DFT results

the surface reaction ScCl3* + H* ⟶ ScCl2* + HCl* on the Al/Sc-terminated Al3Sc(111) slab was studied in r2SCAN+rVV10//rev-vdW-DF2 (remark: this method puts whole depositions too far uphill), where its surface reaction energy ΔE, each adsorbate in its own cell equals 2.58 eV. Within rev-vdW-DF2, the reaction Al(Me-amd)(CH3)2* → Al(CH3)2* + Me-amd* on Al-terminated RuAl(100) (Me-amd: N,N'-dimethylacetamidinate) (remark: this method puts whole depositions too far uphill) is found to have a surface reaction energy ΔE, each adsorbate in its own cell of 0.22 eV. Within r2SCAN+rVV10, the etch step *Co + *Cl → CoCl(g) (the Co is an adatom, and takes Cl from the terrace) on Cl-covered Co(0001) (1.2 Cl atoms per nm² on the terrace) (periodic surface cell, 0.84 nm² in area) (remark: not checked against measurements; the open-shell product is less sure) is found to have a reaction energy with the separated products as the final state of 3.92 eV and a product desorption energy of 3.77 eV. The reaction SnCl2(g) → SnCl2* (addition to dangling bonds; the Sn atom bridges the two sites) at the two atoms of one dimer (bare Si and bare Si) on otherwise chlorine-terminated Si(001)-2×1 surface (simulation box cross-sectional area: 2.36 nm2) was studied in rev-vdW-DF2//r2SCAN+rVV10 (remark: not checked against measurements), where its reaction energy ΔE (separated reactants → product) equals -1.01 eV. Within r2SCAN+rVV10//rev-vdW-DF2, the CHNH2_ads → CHNH_ads + H_ads step on the Ru/Si-terminated surface of CsCl-type RuSi(110) (remark: not checked against measurements) is found to have a surface reaction energy ΔE, each adsorbate in its own cell of 0.19 eV. dissociation of cyclic CH(SiI2)CHCHCHCH* into (Cp)* + SiI2* on Si-terminated Mo3Si(110) was studied in optB88-vdW//rev-vdW-DF2 (remark: not checked against measurements), where its surface reaction energy ΔE, each adsorbate in its own cell equals 0.19 eV. Within RPBE//rev-vdW-DF2, the reaction cyclo[CCCH2CH2CHCHCH2CH]* → cyclo[CCCH2CH2CCHCH2CH]* + H* on Ru(0001) (remark: not checked against measurements) is found to have a surface reaction energy ΔE, each adsorbate in its own cell of -0.08 eV. Within rev-vdW-DF2, the reaction SiH2N(C(CH3)(NCH(CH3)2))(CH(CH3)2)* → iPr-amd* + SiH2* on Si-terminated CoSi2(111) (iPr-amd: N,N'-diisopropylacetamidinate) (remark: not checked against measurements) is found to have a surface reaction energy ΔE, each adsorbate in its own cell of 0.09 eV. MoO(NH2)Cl* → MoOCl* + NH2* on the Mo/N-terminated β-Mo2N(001) surface was studied in RPBE//rev-vdW-DF2 (remark: this method puts whole depositions too far uphill), where its surface reaction energy ΔE, each adsorbate in its own cell equals 0.03 eV. Within rev-vdW-DF2//r2SCAN+rVV10, the reaction O-H* + Ta(NMe2)5 → O-Ta(NMe2)4* + HNMe2 (Ta(NMe2)5 = pentakis(dimethylamido)tantalum) on amorphous HfO2 with 6.7 OH per nm² (1.19 nm² cell) (remark: not checked against measurements; one patch of a glass that a learned potential made) is found to have a final-state energy with products adsorbed, relative to reactants at infinite separation of -1.29 eV, an E(separated products) − E(separated reactants) of -0.62 eV, a reaction energy from the separated reactants to the separated products, with the surface annealed of -1.23 eV and a desorption energy of the gaseous by-product of 0.67 eV. Within optB88-vdW//rev-vdW-DF2, SiHCH3(ads) → CH3(ads) + SiH(ads) on mixed-terminated (Ni/Si) NiSi(111) (remark: not checked against measurements) is found to have a surface reaction energy ΔE, each adsorbate in its own cell of -0.79 eV. The reaction Mo(NtBu)2(NMe2)2 → Mo(NtBu)(NMe2)2* + NtBu* (Mo(NtBu)2(NMe2)2 = bis(tert-butylimido)bis(dimethylamido)molybdenum) on bare molybdenum(110) (1.54 nm² of surface per supercell) was studied in r2SCAN+rVV10 (remark: not checked against measurements), where its final-state energy with products adsorbed, relative to reactants at infinite separation equals -6.19 eV. Within rev-vdW-DF2, AlBr3* ⟶ AlBr2* + Br* at the Al-terminated (110) facet of γ-phase TiAl (remark: this method puts whole depositions too far uphill) is found to have a surface reaction energy ΔE, each adsorbate in its own cell of 0.03 eV. surface decomposition of SiH3Cl* to SiH3* + Cl* on the Si termination of NbSi2(10-12) was studied in rev-vdW-DF2 (remark: not checked against measurements), where its surface reaction energy ΔE, each adsorbate in its own cell equals -0.61 eV. Within HSE06-D3(BJ)//r2SCAN+rVV10, the etch step (*Ge)2GeH2 + H(g) → (*Ge)GeH3 + *Ge• (H• breaking the Ge-Ge back bond; once the site has reacted with 1 H2) on H-terminated Si0.5Ge0.5(100)-(2×1) surface with one H per dimer atom (periodic surface cell, 1.22 nm² in area) (remark: not checked against measurements; one random arrangement of the alloy) is found to have a reaction energy relative to the separated reactants of -1.01 eV. The reaction O-H* + Ru(dmpd)2 → O-Ru(dmpd)* + Hdmpd (Ru(dmpd)2 = bis(2,4-dimethylpentadienyl)ruthenium) at a full inhibitor layer of acetic acid (bound by AcOH + OH* → C2H3O2* + H2O; 3.4 per nm²) on amorphous SiO2 surface bearing 4.1 OH groups per nm² (1.45 nm² of surface per supercell) was studied in optB88-vdW//r2SCAN+rVV10 (remark: not checked against measurements; one patch of a glass that a learned potential made; the slab has a lower form), where its final-state energy with products adsorbed, relative to reactants at infinite separation equals 0.03 eV and its E(separated products) − E(separated reactants) equals 0.37 eV. the decomposition of adsorbed SiBr2I2 to adsorbed SiBr2I and adsorbed I on the silicon-terminated (10-11) face of hexagonal MoSi2 was studied in rev-vdW-DF2 (remark: not checked against measurements; the surface itself rearranges), where its surface reaction energy ΔE, each adsorbate in its own cell equals -1.45 eV. Within optB88-vdW//rev-vdW-DF2, the reaction Ti(NH3)(Cp)* → Ti(Cp)* + NH3* on N/Ti-terminated TiN(100) (remark: this method puts whole depositions too far uphill) is found to have a surface reaction energy ΔE, each adsorbate in its own cell of 0.20 eV. Within ωB97M-V//r2SCAN+rVV10, the reaction SiMe3Cl → SiC3H9* + Cl* (SiMe3Cl = chlorotrimethylsilane) on amorphous Al2O3 with 7.2 OH per nm² (1.11 nm² cell) (remark: not checked against measurements; one patch of a glass that a learned potential made; the slab has a lower form) is found to have a final-state energy with products adsorbed, relative to reactants at infinite separation of -0.93 eV. Within PBE0-D3(BJ) on r2SCAN+rVV10 geometries, the reaction Y-O + HF → Y-F + H-O of one molecule with one Y-O bond in amorphous Y2Si2O7 (at one 2.22 Å bond picked as typical, with the attacked Y bonded to 7 O, and the leaving O to 1 Si and 2 Y at angles of 100° and 131° to the bond) (remark: the same calculation in r2SCAN+rVV10 missed its lab check on reaction energies; a learned potential made the glass; other bonds change too; the search is unsure in glasses with a metal; the molecule falls apart with no barrier; the attacked bond doesn't fully break) is found to have an energy of the product minus that of the free molecule plus the empty glass of -0.52 eV. Within optB88-vdW//rev-vdW-DF2, SiI3* ⟶ SiI2* + I* at the Ni-terminated (100) facet of δ-phase Ni2Si (lattice constants b < a < c) (remark: not checked against measurements; a bond is so stretched that an adsorbate may be little more than its pieces) is found to have a surface reaction energy ΔE, each adsorbate in its own cell of -0.82 eV. Within optB88-vdW//rev-vdW-DF2, surface decomposition of Al(CH3)2ClF* to Al(CH3)2Cl* + F* on the Al termination of Al3Ti(110) (remark: this method puts whole depositions too far uphill; an adsorbate has partly split) is found to have a surface reaction energy ΔE, each adsorbate in its own cell of 0.70 eV. Within rev-vdW-DF2, the reaction NH2* → NH* + H* on Pt(111) (remark: not checked against measurements) is found to have a surface reaction energy ΔE, each adsorbate in its own cell of -0.10 eV. The reaction RuCpEt(CO)2 → Ru(C5H5)Et(CO)* + CO* (RuCpEt(CO)2 = dicarbonyl(cyclopentadienyl)(ethyl)ruthenium) on bare tungsten(110) (1.13 nm² of surface per supercell) was studied in r2SCAN+rVV10 (remark: not checked against measurements), where its final-state energy with products adsorbed, relative to reactants at infinite separation equals -5.11 eV. Within rev-vdW-DF2, the bond scission of adsorbed CCHCH2CHCCH2CH2CHO that gives CCHCH2CHCCH2CH2CO* and H* on iridium (111) (remark: not checked against measurements) is found to have a surface reaction energy ΔE, each adsorbate in its own cell of -0.78 eV. Within RPBE//rev-vdW-DF2, the reaction SiCl2F2* → SiCl2F* + F* on Si-terminated NiSi2(111) (remark: not checked against measurements) is found to have a surface reaction energy ΔE, each adsorbate in its own cell of -0.56 eV. Within RPBE//rev-vdW-DF2, the reaction Si3H8* + F* → SiH3SiH2SiH2* + HF* on Si-terminated MnP-type RhSi(011) (axes b < a < c) (remark: not checked against measurements) is found to have a surface reaction energy ΔE, each adsorbate in its own cell of 0.44 eV. Within optB88-vdW//r2SCAN+rVV10, the reaction [C2H3O2]* + Hf(NO3)4 → NO3* + [C2H3O2]Hf(NO3)3* at a full inhibitor layer of acetic acid (bound by AcOH → C2H3O2* + ½ H2; 6.7 per nm²), less one molecule per cell, on bare copper(111) (1.48 nm² of surface per supercell) (remark: not checked against measurements) is found to have a final-state energy with products adsorbed, relative to reactants at infinite separation of -1.37 eV. The reaction CH3O3S* + H* → MeSO3H at a full inhibitor layer of methanesulfonic acid (bound by MeSO3H + NH2* → CH3SO3* + NH3; 3.4 per nm²) on a-Si3N4 with 4.3 NH2/nm² and 4.3 NH/nm² (1.16 nm² of surface per supercell) was studied in r2SCAN+rVV10 (remark: this method missed its lab check on layers' densities and losses; its edge-sharing tetrahedra may be unusually reactive; one patch of a glass that a learned potential made; the slab has a lower form), where its reaction energy ΔE, products in the adsorbed state equals 3.18 eV, its overall reaction energy to the desorbed, non-interacting products equals 4.32 eV and its desorption energy of the gaseous by-product equals 1.14 eV. The reaction P-O + HF → P-F + H-O of one molecule with one P-O bond in PSG with a 1:8 P:Si atomic ratio (modeled as Si32P4O74) (one bond selected for low ETS, r = 1.58 Å, CN(attacked P) = 4 O, CN(leaving O) = 2 P, θ(P–O–P) = 132°) was studied in PBE0-D3(BJ) on r2SCAN+rVV10 geometries (remark: the same calculation in r2SCAN+rVV10 missed its lab check on reaction energies; the glass is a bond-switching model), where its energy of the product minus that of the free molecule plus the empty glass equals -0.27 eV. The etch step *ReBr + *Br → ReBr2(g) (the Re is an adatom, and takes Br from the terrace) on Br-covered Re(0001) (3.8 Br atoms per nm² on the terrace) (periodic surface cell, 1.05 nm² in area) was studied in rev-vdW-DF2//r2SCAN+rVV10 (remark: not checked against measurements), where its E_rxn to the adsorbed product state equals 0.36 eV and its energy of reaction forming the adsorbed product, lowest-energy structure found equals -0.09 eV. Within r2SCAN+rVV10//rev-vdW-DF2, the dissociation step *CH3N(CH)NH2 → *CH3NCH + *NH2 on the (111) facet of Rh (remark: not checked against measurements; the slab's lower magnetic state isn't used) is found to have a surface reaction energy ΔE, each adsorbate in its own cell of -1.42 eV.